Calculations on Ga5NPAs3 (space group P1) (P1 order with 45% unlike pairs) with PBEsol+D3(BJ) (remark: doubtful: it includes the strain energy of another functional's geometry) yield a relative energy taking the Cm atomic ordering with 42% unlike-species pairs as zero of 1.782 meV/atom.
With HSE06, we obtain for Pb8S5Se3 (space group C2/m) (C2/m order with 38% unlike pairs) (remark: doubtful: it includes the strain energy of another functional's geometry) a relative energy taking the Cm atomic ordering with 42% unlike-species pairs as zero of -0.755 meV/atom.
With PBEsol, we obtain for PbIn₂HgI₃Cl (space group P1) (ordered Cm structure with 37% unlike-atom pairs) a relative energy taking the Cm atomic ordering with 42% unlike-species pairs as zero of 11.09 meV/atom.
Calculations on ordered Si₀.₇₅Ge₀.₂₅C (space group Cm) (ordered Cm structure with 38% unlike-atom pairs) with PET-MAD-S 1.6 (machine-learned potential) yield a relative energy taking the Cm atomic ordering with 42% unlike-species pairs as zero of -0.689 meV/atom.